Simulation summary

r2SCAN+rVV10 predicts that I41/amd TbVO4(110) on Pn-3m Cu2O(111) has a work of separation (WoS) of 1.24 J m-2, a shortest interfacial contact distance of 1.84 angstrom and an interface dipole Δ of 0.164 eV.

r2SCAN+rVV10 gives Pm-3m BaSnO3(100) on Fd-3m Ge(110), fit 4 a work of separation (WoS) of 1.33 J m-2, a shortest interfacial contact distance of 1.81 angstrom and an interface dipole Δ of -0.837 eV.